Calculated properties

With r2SCAN+rVV10, we obtain for a freestanding HfO2 membrane with (101) faces and 8 cation layers, derived from the polar oIII polymorph (Pca2_1) (ε_biaxial = -3%, 1 OH⁻(ads) on P+ and 1 H⁺(ads) on P− per cell of area 34 Å², polar axis ∥ [001]) (remark: not checked against measurements; sensitive to the arrangement of H; the k-mesh can miss a band edge) a bulk-based EA of the positively polarized surface of 1.50 eV and a depth of the bulk conduction band minimum below the vacuum level of the negative polar face of 1.42 eV.
Calculations on a free-standing (001) film of 4 cation layers cut from polar orthorhombic (Pca21) Hf0.5Zr0.5O2 (polar axis c, Hf and Zr in alternate planes, 1×2 cell, with 1 × (O²⁻ added on the positive face and O²⁻ taken off on the negative face) per 53 Å² cell) with r2SCAN+rVV10 (remark: not checked against measurements; it may have no barrier to the lower form; only metastable; the k-mesh can miss a band edge) yield a bulk-based EA of the positively polarized surface of 3.84 eV and a depth of the bulk conduction band minimum below the vacuum level of the negative polar face of 3.12 eV.